Simulation summary

Compound	Symmetry	Theory	Result	measured
cotunnite (lead chloride)	Pnma	r2SCAN shifted to the HSE06 gap + SOC	n$_∞$ 2.26; high-frequency dielectric constant 5.09; RI at 589 nm 2.37; long-wavelength refractive-index anisotropy 0.067; birefringence Δn at 589 nm 0.079; Abbe coefficient 15	refractive index = 2.217 (293 K), electronic permittivity = 4.5 (square of refractive index)
Cd2ScNbO6	P21/c	r2SCAN shifted to the HSE06 gap	n$_∞$ 2.20; high-frequency dielectric constant 4.86; RI at 589 nm 2.28; long-wavelength refractive-index anisotropy 0.034; birefringence Δn at 589 nm 0.038; Abbe coefficient 23	-
CeZnB$_5$O$_{10}$	P2$_1$/c	r2SCAN+U shifted to the HSE06 gap	n$_∞$ 1.70; high-frequency dielectric constant 2.89; RI at 589 nm 1.71; long-wavelength refractive-index anisotropy 0.032; birefringence Δn at 589 nm 0.032; Abbe coefficient 92	-
Cu$_7$PS$_6$	P2$_1$3	r2SCAN shifted to the HSE06 gap	n$_∞$ 2.86; high-frequency dielectric constant 8.18; RI at 589 nm 3.15; direct-transition absorption onset at α = 1 × 10⁴ cm⁻¹ 2.50 eV; calculated energy difference ΔE (absorption onset minus band gap) 0.59 eV; direct-transition absorption onset at α = 10 × 10⁴ cm⁻¹ 3.06 eV	-
magnesium ferrite (MgFe$_2$O$_4$)	Cmcm	r2SCAN+U shifted to the HSE06 gap	n$_∞$ 2.22; high-frequency dielectric constant 4.91; RI at 589 nm 2.33; long-wavelength refractive-index anisotropy 0.044; birefringence Δn at 589 nm 0.063; direct-transition absorption onset at α = 1 × 10⁴ cm⁻¹ 3.20 eV	MgFe2O4 (magnesioferrite, Fd-3m): refractive index = 2.39 (at 589 nm)
Bi$_6$MgO$_4$(AsO$_4$)$_4$	P$\bar{1}$	r2SCAN shifted to the HSE06 gap + SOC	n$_∞$ 2.09; high-frequency dielectric constant 4.39; RI at 589 nm 2.16; long-wavelength refractive-index anisotropy 0.048; birefringence Δn at 589 nm 0.056; Abbe coefficient 23	-
ScNpTiO6	P42nm	r2SCAN shifted to the HSE06 gap	n$_∞$ 2.18; high-frequency dielectric constant 4.77; RI at 589 nm 2.26; long-wavelength refractive-index anisotropy 0.173; birefringence Δn at 589 nm 0.176; Abbe coefficient 20	-
La$_2$MgS$_4$	I$\bar{4}$2d	r2SCAN shifted to the HSE06 gap	n$_∞$ 2.53; high-frequency dielectric constant 6.42; RI at 589 nm 2.69; long-wavelength refractive-index anisotropy 0.027; birefringence Δn at 589 nm 0.033; Abbe coefficient 12	-